Q: What does LDA give for trigonal Cd6S3Se2Te (P31m) (under uniaxial strain of -3% in the [1-100] direction)?
A: The volume is 27 Å³/atom.

Q: What does LDA+U give for orthorhombic HfSnO4 (Pmmn) (pressurized to 8 GPa)?
A: The volume is 11 Å³/atom.